compound, space group, system, theory, E_f [eV per atom], expt.
Fe5CoPd2N2, I4/mmm, -, r2SCAN, -0.15, -
CaNiAl2, Cmcm, -, r2SCAN, -0.50, -
Ga2TaO5, P-3m1, -, r2SCAN, -2.12, -
Mo4N3, Imm2, non-spin-polarized, r2SCAN, -0.46, -
MoSbO5, P-1, -, HSE06+D3, -1.61, -
LaCmAu2, Pmn2_1, -, r2SCAN, -0.85, -
NbVO4F2, P-1, non-spin-polarized, r²SCAN+rVV10, -2.85, -
Gd2CuO4, I4/mmm, -, r²SCAN+U, -2.95, -
Ta2Ir5Si, P-62m, -, PBEsol, -0.68, -
rhodochrosite (MnCO3), -, -, r²SCAN+U, -1.85, "formation enthalpy = -894.1 kJ/mol (rhodochrosite, 298.15 K)"
Fe2Ni2Ir, P6_3/mmc, -, r2SCAN, 0.04, -
La3Sc2AlO9, P-1, -, r2SCAN, -3.75, -
Mn4SiB2, C2/m, -, r2SCAN, -0.31, -
Fe3Rh7O15, P63/mcm, -, r²SCAN+U, -1.08, -
CrTiF8, P-1, -, r²SCAN+U+rVV10, -3.08, -
Mn3FeGe3, C2/m, -, r2SCAN, -0.11, -
CuNi2CrO6, P-1, -, r²SCAN+U, -1.28, -
FeO, I-4m2, -, r2SCAN, -1.21, FeO (Fm-3m): formation enthalpy = -272 kJ/mol
Ti2RuO7, P4_2/mnm, -, r²SCAN+rVV10, -2.30, -
Cu5Si2, Pmmn, -, r2SCAN, -0.04, -
Sc2IrPt4AlB2, P4/mbm, -, r2SCAN, -0.92, -
spinel Sn3N4, Fd-3m, -, r2SCAN, 0.08, -
Ca5CAs2, P2_1/c, -, r²SCAN+rVV10, -0.90, -
W2Al4Si, C2/m, -, r2SCAN, -0.20, -
Ga2CrO5, P63/mmc, -, r²SCAN+U, -1.92, -
Ba3CaGeN4, Cc, -, r2SCAN, -0.79, -
K2La4Al3Nb2WO18, P-3, -, HSE06, -3.00, -
rhombohedral Bi2Se3, R-3m, -, rev-vdW-DF2, -0.38, "formation enthalpy = -33.9 kcal/mol (298 K, vapour pressure)"
LaCoInO5, P-1, -, r²SCAN+U, -2.08, -
Pd2Cu, Pnma, -, r2SCAN, -0.07, -
C16H2O6N16Se18S2, P-1, -, r²SCAN+D4, 0.19, -
Ru2IrO6, P21/c, -, r2SCAN, -1.11, -